Simulation summary

When FeTaTeSe2 in Pm is calculated with DFT (LDA) (remark: not the ground state), the mean density of states in a window of roughly ±0.4 eV centred on E<sub>F</sub> is 0.674 states/eV per atom, the spin polarisation of the electronic states near the Fermi level is -30.95 % and the largest single-site spin moment (m<sub>max</sub>) is 2.338 μ_B.